DFT results

Calculations on those unreacted N-H bonds that were held in place (11 per cell) around the step N-H* + MoF6 → N-MoF5* + HF on β-Si3N4(0001) with 6.0 NH2/nm² and 6.0 NH/nm² (1.5 nm² cell) with finite-field PBEsol (remark: not checked against measurements; other bonds also changed, which the equation doesn't show; the product may have lower forms; each bond is taken as a local mode) yield a total IR absorption intensity of these bonds' stretches in the step's product state (E-field along the surface normal) of 126 km/mol.

Calculations on the aqueous oxidation of the Ge-H bond of Ge(GeH3)3-H (a germanium cluster model) by H2O2 with HF (3 further explicit waters, etchant at 1 mol/L, its parts already together, one-step oxidation) with PBE0-D3(BJ)/SMD//B3LYP-D4 (remark: this method missed its lab check; the change with temperature is unreliable; B3LYP-D4 and ωB97M-V disagree, so the saddle may be misplaced; ωB97M-V's barriers for Ge and SiGe are far above those from measured etch rates) yield a log10 of the pseudo-first-order Eyring rate constant per bond in s⁻¹ at 80 °C and 1 mol/L preassociated etchant of -4.6.